Calculated properties

formula	symmetry	system	method	remark	result
monoclinic ordered YTa0.5Nb0.5O4	Cm	Mo(Ta), 1 in 4	HSE06 hybrid DFT	-	lattice constant a 13.42 Å; lattice constant b 3.967 Å; lattice constant c 7.105 Å; mean distance from the doped site to its 6 nearest neighbours 1.994 Å; change in volume per atom -0.224 %
cubic TaCo2In	Fm-3m	Sn(In), 12.5% Sn	r2SCAN meta-GGA	-	lattice constant a 6.130 Å; mean distance from the doped site to its 8 nearest neighbours 2.638 Å; change in volume per atom 0.115 %
tetragonal HfRuGa5	P4/mmm	Ti(Hf), 1 in 4	r2SCAN meta-GGA	-	lattice constant a 4.167 Å; lattice constant c 6.653 Å; mean distance from the doped site to its 14 nearest neighbours 2.932 Å; change in volume per atom -1.020 %
1T-VS2	-	W(V), 1 in 9	rVV10	-	lattice constant a 3.242 Å; lattice constant c 5.854 Å; mean distance from the doped site to its 6 nearest neighbours 2.458 Å; change in volume per atom 0.411 %
TiVMoCo	P4mm	Al substituting for Co, 1 in 8	r2SCAN meta-GGA	-	lattice constant a 3.065 Å; lattice constant c 5.986 Å; mean distance from the doped site to its 14 nearest neighbours 2.820 Å; change in volume per atom 2.669 %
β-ZrSi	Cmcm	Pb substituting for Si, 1 in 12	r2SCAN meta-GGA	-	lattice constant a 3.805 Å; lattice constant b 10.05 Å; lattice constant c 3.803 Å; mean distance from the doped site to its 9 nearest neighbours 2.861 Å; change in volume per atom 3.201 %
monoclinic AgNCO	P2_1/m	S(O), 1 in 8	r2SCAN+D3(BJ)	doubtful	lattice constant a 3.950 Å
monoclinic SnPt3Se8	C2/m	Sb(Pt) (site 1 of 2), 1 in 6	r2SCAN+D3(BJ)	-	lattice constant a 23.74 Å; lattice constant b 3.753 Å; lattice constant c 6.512 Å; mean distance from the doped site to its 6 nearest neighbours 2.738 Å; change in volume per atom 3.270 %